Computed values

r2SCAN+rVV10 predicts that a top Ti atom (originally bonded to 5 O) carrying 3 HCOO (the surface has 3 H on its O atoms) on bare anatase TiO2(101) (1.55 nm² cell) (remark: a state may be metastable) has a net Bader charge on the Ti atom of 2.37 e, an overall QTAIM (Bader) charge of the ligands of -2.04 e, an outward shift of the Ti atom of 0.33 angstrom, a shortest Ti–surface bond length of 1.91 angstrom and a number of bonds anchoring the titanium atom to the surface that remain of 4.
r2SCAN+rVV10 gives monoclinic (P21/c) Hf0.5Zr0.5O2 with Ba on 6.25% of the cation sites and Ta on 12.5% of the cation sites (stress-free, one quasi-random Hf13Zr13Ta4Ba2O64 cell) (remark: the monoclinic phase is strongly distorted) a lattice parameter β of the monoclinic cell of 98.3 degrees and an average volume per cation of 35.88 Å3.